Computed values

According to hybrid DFT (HSE06), Sr15LaTa7TcO24N8 (space group P1) has a calculated electronic band gap of 2.14 eV.

At the r2SCAN+rVV10 level, Cu3Ga3Te4Se2(610) surface (space group C2, #5) shows a surface formation energy of 0.54 J m-2.

According to DFT (r2SCAN), Ta2NbW2Re4 (space group I4/mmm, #139) has a heat of formation of -0.27 eV atom⁻¹.

At the DFT (r2SCAN) level, GdHf7HO15 (space group P1) (remark: the magnetic order is undecided) shows a max. atomic moment of 6.82 μ_B, a magnetisation μ0M of 0.29 T and an energy gain of the FM state over the most stable alternative spin configuration of 0.0 meV per magnetic atom.

According to a search for surface states (r2SCAN), Ba5(AsO4)3F (space group P63/m) has a surface band gap (semilocal DFT) of 4.84 eV.

According to DFT (r2SCAN), Zr2GaSb3 (space group P-4m2) has a bulk modulus of 97 GPa.

According to DFT (r2SCAN), CuAl2PN4 (space group I-4) has a calculated density of 4.29 g/cm3, an energy relative to competing phases of 63 meV atom⁻¹ and a crystal binding energy relative to isolated atoms of 5.15 eV atom⁻¹.

At the hybrid DFT (HSE06) level, a neutral O vacancy in BeGa2O4 (space group Pnma, #62) (under oxygen-rich conditions) shows a defect formation energy of 5.49 eV.

According to DFT (r2SCAN), Cu3Zn2Al (space group P-3m1) has a cell volume per atom of 12.6 A^3/atom.

According to r2SCAN+rVV10, SnWO4(100) surface (space group Pbcn, #60) has a surface formation energy of 0.39 J m-2.

At the DFT (r2SCAN) level, Ba7In4HfTa4O24 (space group R3m, #160) shows a heat of formation of -2.99 eV atom⁻¹.

At the the study of adsorption in HSE06+D4 (starting from r2SCAN's structures) level, KNb3Mo2O14(0001) surface (space group R-3m, #166) (slab: large) shows an OH adsorption energy (HSE06+D4) of 2.45 eV.

At the DFT (r2SCAN) level, ScFeCo (space group Imma) shows a mean E_vac for a set of vacancies of 2.47 eV.

At the a hydrogen-like model (on r2SCAN+rVV10's band mass) level, La replacing Ba in Ba3GeO (space group Pnma, #62) (remark: a hydrogen-like estimate) shows a La donor ionization energy of 0.01 eV and an ionization energy of the deepest defect level, measured from the nearer band edge of 0.01 eV.

At the r2SCAN+rVV10 level, Ag4Hf3S8 (space group P4_332, #212) shows a calculated density of 6.48 g/cm3, an energy relative to competing phases of 36 meV atom⁻¹ and a crystal binding energy relative to isolated atoms of 4.91 eV atom⁻¹.

According to DFT (r2SCAN), Gd2Te2Se (space group R-3m, #166) has a cell volume per atom of 34.0 A^3/atom.

According to DFT (r2SCAN), Zr2AuN(10-11) surface (space group P6_3/mmc, #194) has an E_vac − EF of 3.84 eV.

According to DFT (r2SCAN), Zr7Sn15TaTcO48(01-1) surface (space group P1, #1) has a surface formation energy of 1.15 J m-2.

At the DFT (r2SCAN) level, Zn9In(CN2)10 (space group P1) shows a heat of formation of -0.12 eV atom⁻¹.

At the r2SCAN+rVV10 level, NaCu3S2 (space group Fd-3m, #227) shows a calculated electronic band gap of 1.67 eV.

At the DFT (r2SCAN) level, ScZr2V3N3 (space group P4/mmm, #123) shows a shear modulus G of 131 GPa and a modulus of elasticity of 324 GPa.

According to DFT (r2SCAN), Al2Te3 (space group P6_1, #169) has a total magnetic moment per atom of 0.00 μB/atom.

According to hybrid DFT (HSE06), YScRh2Te2 (space group I-42d) has a calculated smallest direct band-gap energy Eg,dir of 1.02 eV and a calculated band gap with SOC of 0.93 eV.

According to DFT (r2SCAN), SrPdF6 (space group R-3) has a total magnetic moment per atom of 0.00 μB/atom.